First-principles data

According to DFT (PBE), the Y-Co-Zn compound Y<sub>2</sub>CoZn (Pmn2<sub>1</sub>) has a density of 5.78 g/cm3, an E<sub>compound</sub> − E<sub>competing</sub> phases of 28 meV per atom, a cohesion energy of 3.88 eV per atom and a density of states at the Fermi level of 0.82 per eV per atom.
According to r2SCAN+rVV10, Be2NI (P-421m) has a density of 3.64 g/cm3, an E<sub>compound</sub> − E<sub>competing</sub> phases of 201 meV per atom and a cohesion energy of 4.34 eV per atom.